Simulation summary

Within DFT-HSE06, a (110)-oriented surface of Ti3MoN2 in C2/m, monoclinic (11.3 Å film) is found to have a work function of 3.25 eV.
Within PET-OMAD-S (machine-learned potential), SnHg3Se4 in I-42m, tetragonal is found to have an energy of formation of -0.18 eV per atom.
The (010) surface of Sn2GeSi in P21/m (8.6 Å film, hydrogen-capped) was studied in vdW-DF2, where its theoretical band gap equals 0.90 eV.
N_C in hafnium lead carbide MAX phase (1 in 8) was studied in DFT-r2SCAN (remark: doubtful), where its substitution energy equals -0.94 eV.